First-principles data

With PBEsol, we obtain for BaSr in Pm-3m a bulk modulus B0 of 10 GPa.
Calculations on MgAl4 in C2/m with MEAM (force field) yield a bulk modulus B0 of 66 GPa.
With PBEsol, we obtain for HfZrN2 in Pmmn a bulk modulus B0 of 273 GPa.
Calculations on Ga8Se7S in P3m1 with PET-OMat-S+D3(BJ) (machine-learned potential) yield a bulk modulus B0 of 31 GPa.